trigonal NiZn2Al6 [P31m] | SG4 | density of states within about 0.4 eV of the Fermi level 0.310 states/eV per atom
monoclinic KHO [P21/c], neutral oxygen vacancy, 24-site supercell | HSE06 | theoretical widest gap near the Fermi level 5.166 eV | theoretical gap between filled and empty levels 5.166 eV
tetragonal ScFe4Si2(001) slab [P42/mnm], slab thickness = 3.7 Å | HSE06 | theoretical band gap 0.00 eV
orthorhombic Pb3ZnSTe3 [Amm2] | r²SCAN | bulk modulus 32 GPa
cubic Ta15Ru [Pm-3m], neutral tantalum vacancy (site 4 of 4), 32-site supercell | HSE06 | density of states within about 0.4 eV of the Fermi level 0.896 states/eV per atom
tetragonal CaMgLa2 [P4mm] | r²SCAN | density of states within about 0.2 eV of the Fermi level 1.171 states/eV per atom | mean Fermi velocity 2.981 10⁵ m/s
trigonal PtTe2 [P-3m1], substitutional tantalum on the platinum site, substitution level 1/9 | HSE06 (remark: doubtful: it relaxed to a cell whose proportions differ from the given one's by over 8%) | density of states within about 0.4 eV of the Fermi level 0.282 states/eV per atom
TaCoNi2, (100)-oriented slab, thickness ≈ 7 Å, Ru substituted for the outermost Co | HSE06 | density of states within about 0.2 eV of the Fermi level 0.473 states/eV per atom
tetragonal In2S3, substitutional mercury on the indium site (site 2 of 3), substitution level 1/16 | LDA (remark: doubtful: it includes the strain energy of another functional's geometry) | substitution energy 1.90 eV
tetragonal Y2Pt4InGa3 [P-4m2], neutral gallium vacancy (5-fold site), 30-atom simulation cell, with respect to the elemental phases | TM (remark: doubtful: it includes the strain energy of another functional's geometry) | formation energy 2.17 eV
Ca2Pt7CuP3 [I-4m2], neutral P vacancy (5-fold site), 26-atom cell | r²SCAN (remark: doubtful: the cell's symmetry or starting geometry may have kept it from a lower structure) | density of states within about 0.4 eV of the Fermi level 0.495 states/eV per atom
trigonal CaFeTeO6 [P312], neutral calcium self-interstitial, 27-atom simulation cell, with respect to the elemental phases | r²SCAN | formation energy -4.63 eV
monoclinic In6NPAs4 [Pm], neutral arsenic vacancy (site 2 of 4), 24-site supercell | LDA | theoretical gap between filled and empty levels 0.000 eV
monoclinic Ga2S3, substitutional sodium on the gallium site (site 2 of 2), substitution level 1/12 | r²SCAN+D3(BJ)-ATM | substitution energy 0.99 eV
α-TeO2(100) slab [P41212], slab thickness = 12.1 Å | MACE-MPA-0 (machine-learned potential) | surface energy 0.37 J/m2
orthorhombic Ca2AgAl7 [C222], substitutional cadmium on the aluminum site (site 4 of 5), substitution level 1/21 | GGA-PBEsol | lattice constant a 5.952 Å | lattice constant b 5.976 Å | lattice constant c 11.51 Å | mean distance from the doped site to its 5 nearest neighbours 2.691 Å | change in volume per atom 0.458 %
monoclinic AgNCO [P21/m] | optB88-vdW | theoretical widest gap near the Fermi level 3.079 eV | theoretical gap between filled and empty levels 3.079 eV
rhombohedral Sr3Rh2Zn [R-3c] | GGA-PBEsol (remark: doubtful: the average over energy may be far from the value at the Fermi level itself, and can even change the other way) | density of states within about 0.4 eV of the Fermi level 0.453 states/eV per atom
Rb5Cl4I [C2/m] | vdW-DF2 | theoretical smallest direct gap 3.378 eV
tetragonal RbCl2F(110) slab [P4/mmm], slab thickness = 16.8 Å | WC | surface energy 0.11 J/m2
tetragonal CsKS(100) slab [P4/nmm], slab thickness = 15.1 Å | r²SCAN | electron affinity 0.80 eV
Mn2ZnC [R3m], (11-20) surface, 5.6 Å film | GGA-PBEsol | work function 4.20 eV
MgHgZn4S6 [P3m1], neutral Mg-on-Zn antisite (site 4 of 4), 36-atom cell, from the pure elements | GGA-PBEsol | formation energy -1.23 eV
orthorhombic La2In(010) slab [Pnma], slab thickness = 11.1 Å | r²SCAN+SOC (remark: doubtful: it includes the strain energy of another functional's geometry) | surface energy 0.81 J/m2